{"formula": "clean (-111)-oriented monoclinic HfO2 surface", "case": "Cl atom (bonded to 2 Hf of the surface) of reacted GeCl4 (split into Cl3Ge (on Hf and O) and Cl (on Hf)), coverage 0.76 per nm²", "xc": "PBEsol ΔSCF on r2SCAN+rVV10 geometries", "remark": "not checked against measurements; other products may be lower", "core-level Cl 2p3/2 binding-energy shift (relative to Cl bonded to Ge in gaseous GeCl4) [eV]": -2.94}